Calculated properties

GGA-PBEsol run on BaVRuO6 [P312], (11-20) surface, 7.7 Å film (remark: not the ground state) finished: E_vac − E_VBM = 5.09 eV
HISS+SOC run on SrSnF6 [Fm-3m], (001) slab, 17.5 Å thin film finished: E_vac − E_VBM = 11.66 eV